{"formula": "ZrMg2", "sg": "Cmcm", "xc": "DFT-r2SCAN", "mean Bader charge (Mg) [e]": 0.59, "mean Bader charge (Zr) [e]": -1.18}
{"formula": "Zn6Pt2Ir", "sg": "C2/m", "xc": "DFT-r2SCAN", "mean Bader charge (Ir) [e]": -0.71, "mean Bader charge (Pt) [e]": -0.94, "mean Bader charge (Zn) [e]": 0.43}
{"formula": "SrAg2In4", "sg": "Pnma", "xc": "DFT-r2SCAN", "mean Bader charge (Sr) [e]": 1.35, "mean Bader charge (Ag) [e]": -0.64, "mean Bader charge (In) [e]": -0.02}
{"formula": "Ta3Se4", "sg": "C2/m", "xc": "DFT-r2SCAN", "mean Bader charge (Ta) [e]": 1.32, "mean Bader charge (Se) [e]": -0.99}
{"formula": "Ru5CrTa2B2", "sg": "P4/mbm", "xc": "DFT-r2SCAN", "mean Bader charge (Ta) [e]": 1.46, "mean Bader charge (Cr) [e]": 0.82, "mean Bader charge (Ru) [e]": -0.63, "mean Bader charge (B) [e]": -0.29}
{"formula": "Cu3Ni", "sg": "C2/m", "xc": "DFT-r2SCAN", "mean Bader charge (Ni) [e]": -0.08, "mean Bader charge (Cu) [e]": 0.03}
{"formula": "K4Ac3PuTe8", "sg": "R-3m", "xc": "r²SCAN+rVV10", "mean Bader charge (K) [e]": 0.80, "mean Bader charge (Ac) [e]": 1.92, "mean Bader charge (Pu) [e]": 1.66, "mean Bader charge (Te) [e]": -1.33}
{"formula": "SnNa2Cl6", "sg": "P2_1/c", "xc": "r²SCAN+rVV10", "mean Bader charge (Na) [e]": 0.90, "mean Bader charge (Sn) [e]": 2.14, "mean Bader charge (Cl) [e]": -0.65}
{"formula": "YbTi2Al20", "sg": "Fd-3m", "xc": "DFT-r2SCAN", "mean Bader charge (Yb) [e]": 1.26, "mean Bader charge (Ti) [e]": 0.71, "mean Bader charge (Al) [e]": -0.13}
{"formula": "ScZr3Sb2", "sg": "I4mm", "xc": "DFT-r2SCAN", "mean Bader charge (Sc) [e]": 1.45, "mean Bader charge (Zr) [e]": 0.78, "mean Bader charge (Sb) [e]": -1.90}
{"formula": "Bi2CdO4", "sg": "I41/amd", "xc": "DFT-r2SCAN", "mean Bader charge (Bi) [e]": 1.81, "mean Bader charge (Cd) [e]": 1.32, "mean Bader charge (O) [e]": -1.23}
{"formula": "SrPd3", "sg": "R-3m", "xc": "DFT-r2SCAN", "mean Bader charge (Sr) [e]": 1.37, "mean Bader charge (Pd) [e]": -0.46}
{"formula": "Sb7O6F9", "sg": "Aem2", "xc": "r²SCAN+rVV10", "mean Bader charge (Sb) [e]": 2.10, "mean Bader charge (O) [e]": -1.29, "mean Bader charge (F) [e]": -0.77}
{"formula": "Sn2Zn3PtRh", "sg": "P6_3/mmc", "xc": "DFT-r2SCAN", "mean Bader charge (Rh) [e]": -0.93, "mean Bader charge (Pt) [e]": -1.29, "mean Bader charge (Zn) [e]": 0.33, "mean Bader charge (Sn) [e]": 0.62}
{"formula": "NpBeBaN3", "sg": "P-1", "xc": "DFT-r2SCAN", "mean Bader charge (Ba) [e]": 1.45, "mean Bader charge (Be) [e]": 1.69, "mean Bader charge (Np) [e]": 2.23, "mean Bader charge (N) [e]": -1.79}
{"formula": "In8Zn3Mg3", "sg": "Immm", "xc": "DFT-r2SCAN", "mean Bader charge (Mg) [e]": 1.43, "mean Bader charge (Zn) [e]": -0.35, "mean Bader charge (In) [e]": -0.41}